Simulation summary

Formula, Case, Functional, Remark, Result
HCOOH(ads) → HCOO(ads) + H(ads) on acetylacetonate-covered Ru(10-15) (1.8 ligands/nm²), "1.69 nm² cell, acac: acetylacetonate", r²SCAN+rVV10//rev-vdW-DF2, "the same calculation in rev-vdW-DF2 missed its lab check on clean surfaces' barriers; the barrier may be far too high, as the path may not begin at the reactant's lowest pose", activation barrier from the adsorbed reactant 0.52 eV; reverse activation barrier from the separately adsorbed products 1.73 eV
the reaction cyclo[CCCHCHCCHCHCH]* → CHCHCCCHCHCCH* on Rh(100), -, r²SCAN+rVV10//rev-vdW-DF2, the same calculation in rev-vdW-DF2 missed its lab check, activation barrier from the adsorbed reactant 0.93 eV